Computed values

| compound | space group | system | method | remark | result |
|---|---|---|---|---|---|
| β-Si3N4(0001) with 6.0 NH2 and 6.0 NH per nm² | - | C atom (in C4H13N2Si; bonded to 3 H and C; one of 3 alike) of the adsorbed product of the step N-SiH2(NHtBu)* + NH2 → N-SiH(NH2)(NHtBu)* + H (earlier: SiH2(NHtBu)2 binds at N-H and loses NHtBu as tBuNH2), coverage 0.67 per nm² | r2SCAN ΔSCF on r2SCAN+rVV10 geometries | not checked against measurements; the product may have lower forms | core-level C 1s binding-energy shift (relative to C bonded to 3 H and C in gaseous SiH2(NHtBu)2) -1.06 eV; initial-state part of the C 1s shift (relative to C bonded to 3 H and C in gaseous SiH2(NHtBu)2) -0.35 eV; final-state (screening) part of the C 1s shift (relative to C bonded to 3 H and C in gaseous SiH2(NHtBu)2) -0.71 eV |
| reaction Ru(cymene)(chd)* + O* → Ru(chd)* + cyclo[C(CH(CH3)2)CHCHC(CH3)(O)CHCH]* on Ru(10-11) | - | chd: 1,3-cyclohexadiene, cymene: p-cymene | rev-vdW-DF2 | this method missed its lab check; the path may rise further; only an estimate, as no saddle converged | transition-state energy relative to the separately adsorbed reactants 1.68 eV |
| 4H-silicon carbide | P63mc, no. 186 | pair made of scandium incorporated on the silicon sublattice and a silicon-on-carbon antisite defect, 4H polytype, charge 0, spin 1/2, on the quasi-cubic site of C and the quasi-cubic site of Si, about C3v symmetry, nucleus: C with 4 Si at 1.86 to 1.89 Å, 3.18 Å from the atom with the most spin, mean of 6 alike | DFT-HSE06 | - | isotropic HFCC for ¹³C -1.34 MHz; b(¹³C) (where A∥ = a + 2b) -0.19 MHz; N↑ − N↓ in the atom's Voronoi cell -0.001 electrons |
| HBr* on bixbyite In2O3(111) fluorinated to 10.1 F per nm² | - | molecular adsorbate, areal density 0.56 nm⁻² | r2SCAN+rVV10 | not checked against measurements; one of several forms of this termination; at best metastable, as a reacted form is lower in r2SCAN+rVV10 | E_slab+ads − E_slab − E_ads,free -0.59 eV |